{"formula": "Ta dopant on the Hf site at the 180° (100) domain wall in orthorhombic Pca2_1 HfO2", "case": "tetragonal pattern reversed, polar layers in register, charge +1, defect at (0, 0, 0) in the non-polar parent cell, one defect per 51 Å² of wall, wall moving with O crossing the cation plane", "xc": "PBEsol on r2SCAN+rVV10 geometries", "remark": "not checked against measurements", "barrier for the same area of wall without the defect [eV]": 0.103}
{"formula": "near-interface As dangling bond back-bonded to three Ga atoms in HfO2/GaAs(110)", "case": "1.2 Å into the GaAs from interface 2, the lower (110) face of GaAs against HfO2, total charge 0, reaction: As-H → bare As + H in a nearby bond", "xc": "RPBE + transition-state theory with a kT/h prefactor", "remark": "one path at one site in one model; the bonds that change differ from those named; not checked against measurements", "log10 of the zero-point-corrected forward rate per second (at 125 °C)": -1.0, "log10 of the zero-point-corrected forward rate per second (at 400 °C)": 4.9, "log10 of the zero-point-corrected reverse rate per second (at 125 °C)": -1.1, "log10 of the zero-point-corrected reverse rate per second (at 400 °C)": 4.9}
{"formula": "α-cristobalite SiO2(101) with a single-silanol density of 4.9 nm⁻²", "case": "band of the C-H stretch of CH bonded to two C and Ir (4 modes per cell) at the reacting site after the step O-H* + Ir(MeCp)(chd) → O-Ir(chd)* + MeCpH (chd = 1,3-cyclohexadiene), computational cell 1.6 nm² in area", "xc": "r2SCAN+rVV10", "remark": "such values missed their lab check in r2SCAN+rVV10; the product may have lower forms", "harmonic wavenumber of the band's lowest mode [cm-1]": 3111, "harmonic wavenumber of the band's highest mode [cm-1]": 3176, "harmonic wavenumber (as seen by a field normal to the surface) [cm-1]": 3172, "harmonic wavenumber (as seen by a field parallel to the surface) [cm-1]": 3130}
{"formula": "4H-SiC", "sg": "P63mc", "case": "F in an interstitial position neighboring Cl at the C position (F_{i}–Cl_{C}), 4H polytype, charge -1, spin 1/2, on the hexagonal site of C, about C1 symmetry, nucleus: Si with 4 C at 1.88 to 1.90 Å and 1 Si at 2.64 Å, 2.64 Å from the atom with the most spin", "xc": "HSE", "remark": "rough, as it's sensitive to the k-mesh; the isotropic part lacks core polarization", "isotropic ²⁹Si hyperfine coupling a [MHz]": -1.02, "axial ²⁹Si hyperfine coupling b (A∥ = a + 2b) [MHz]": -1.47}
{"formula": "In-Ga-O in the amorphous phase (In:Ga at. ratio 3:1)", "case": "O atom (bonded to 3 In; 3.72 Å from the defect) at interstitial H (charge -1; as H on metal; nearest metals In at 1.9 Å, In at 2.0 Å, Ga at 2.7 Å, In at 3.2 Å and In at 3.2 Å)", "xc": "LAK on r2SCAN geometries", "remark": "such values missed their lab check; a learned potential made the glass; usually not the lowest form at this charge; includes a lasting rearrangement of the glass", "quadrupole coupling C_Q of ¹⁷O [MHz]": 3.94}
{"formula": "the reaction Ni(CH3C(O)CHC(CH2)O)(acac)* → Ni(acac)* + CH3C(O)CHC(CH2)O* on Al-terminated Ni2Al3(10-11)", "case": "acac: acetylacetonate", "xc": "harmonic transition-state theory on r2SCAN+rVV10//rev-vdW-DF2", "remark": "the same calculation in rev-vdW-DF2 missed its lab check on barriers; the barrier may be far too high, as the path may not begin at the reactant's lowest pose", "log10 of the forward rate constant in s⁻¹ (200 °C)": 0.8, "log10 of the forward rate constant in s⁻¹ (300 °C)": 2.9, "log10 of the forward rate constant in s⁻¹ (400 °C)": 4.4, "log10 of the backward rate constant in s⁻¹ (300 °C, per site at unit coverages)": -12.9}
{"formula": "bare (111)-oriented copper surface", "case": "C atom (bonded to 3 H and C; one of 3 alike) of intact adsorbed AsH2(tBu), adsorbed at a surface density of 1.14 × 10¹⁴ per cm²", "xc": "PBEsol ΔSCF on r2SCAN+rVV10 geometries", "remark": "not checked against measurements; the hole is probably overscreened in this small cell", "core-level C 1s binding-energy shift (relative to C bonded to 3 H and C in gaseous AsH2(tBu), after adding the adsorbate-free surface's work function) [eV]": -0.77}
{"formula": "amorphous HfO2 with 6.7 OH per nm²", "case": "surface O atom (bonded to Hf, and to W of the adsorbate; 0.1 Å above the adsorbate-free surface's top heavy atom) beside reacted WCl6 (split into Cl5W (on Hf and O) and Cl (on Hf)), coverage 0.84 per nm²", "xc": "r2SCAN ΔSCF on r2SCAN+rVV10 geometries", "remark": "its lab check passed, but had no case like this; one small patch, and a learned potential made the glass; other products may be lower", "initial-state part of the O 1s shift (relative to the substrate's own line) [eV]": 2.37}
{"formula": "HfO2/SiO2/Si0.75Ge0.25(001) (channel strained to Si)", "case": "O atom (bonded to 2 Si at 1.60 to 1.64 Å with an angle of 143°; 5.0 Å from the defect's centre; 1.1 Å into the amorphous SiO2 from the Si0.75Ge0.25/SiO2 interface at the channel's upper face) at a Si vacancy with added 3 H (charge -1; 3.2 Å into the Si0.75Ge0.25 from the Si0.75Ge0.25/SiO2 interface at the channel's upper face) in a stack", "xc": "r2SCAN ΔSCF on HSE06 geometries", "remark": "atoms' shifts narrowly missed their lab check; one small model of the interface; the alloy is an ordered stand-in", "core-level O 1s binding-energy shift (relative to the mean line inside the amorphous SiO2 on the channel's upper face without the defect) [eV]": -0.76}
{"formula": "Ge dangling bond (backed by two Ge and one Si) with added SH near the interface of SiO2 on relaxed Si0.25Ge0.75(001)", "case": "0.5 Å from interface 2 on the Si0.25Ge0.75 side", "xc": "r²SCAN", "remark": "one site in one model; the site was built around H, so may be tight; a lower structure may be missing; its depth differs with its charge; not checked against measurements", "passivation reaction energy (negative if exothermic) exchanging atoms with orthorhombic S8 and H2 molecules (Fermi level at mid-gap of Si0.25Ge0.75) [eV]": -0.63, "passivation reaction energy (negative if exothermic) from H2S, releasing 1/2 H2 (Fermi level at mid-gap of Si0.25Ge0.75) [eV]": -0.35}
{"formula": "Mn diffusion along the coincidence interface of Rh(111) with Al-terminated α-Al2O3(0001)", "case": "matched at 3:1 surface cells, rotated by 30°, Al2O3 strained by -2.2% and -2.2%", "xc": "r²SCAN", "remark": "this method missed its lab check; an idealized interface; the cell's two interfaces act on each other across the thin layer", "activation energy including any defect formation (along [-101]) [eV]": 2.64, "activation energy including any defect formation (along [1-21]) [eV]": 2.64, "activation energy in the easiest direction minus the bulk's [eV]": -0.97, "activation energy in the easiest direction minus the bulk's, plus the segregation energy [eV]": -1.22}
{"formula": "In-Zn-O in the amorphous phase (In:Zn at. ratio 2:1)", "case": "O atom (neighbours Zn at 2.02 Å (which has 4 O), In at 2.17 Å (5 O), In at 2.20 Å (5 O), In at 2.43 Å (6 O)), non-defective cell, melt-quench realization 4, spectrum broadened by 1 eV, photon energies calibrated using the experimental ZnO peak", "xc": "LAK with a full core hole on r2SCAN geometries", "remark": "such values missed their lab check; a learned potential made the glass", "onset of the O K-edge absorption (where the cross-section reaches 0.25 Mb) [eV]": 531.23, "centroid of the O K-edge absorption (over 528 to 548 eV) [eV]": 538.00, "peak energy of the O K-edge absorption (1st of 2 peaks) [eV]": 532.9, "peak energy of the O K-edge absorption (2nd of 2 peaks) [eV]": 537.5}